Calculated properties

At the LDA level, chalcopyrite AgGaS2 shows a C44 of 28.29 GPa, a Poisson's ratio (Hill) of 0.367, a longitudinal acoustic velocity (polycrystalline average) of 4.739 km s⁻¹, a vt (polycrystal) of 2.170 km s⁻¹ and a Debye temperature from elastic wave velocities of 266.1 K. Measurements on it find a C44 of 24.1 GPa (tetragonal, single crystal, 298 K), a Poisson's ratio of 0.37 and a Debye temperature of 255 K (single crystal).